Task: estimate the r2SCAN meta-GGA result for MoNbPd4 (Pmmm, No. 47).
Answer: volume 15.2 Å³ per atom